Computed values

With r2SCAN, we obtain for ordered ZnS$_{0.5}$Se$_{0.5}$ in P3m1 (ε$_{biax}$ = +1% in the (0001) plane) a direction-averaged hole mass m$_h$ (harmonic mean) of 0.377 m_0, a strain-induced change in total energy of 1.884 meV per atom and an average in-plane stress (tensile positive) of 1.408 GPa.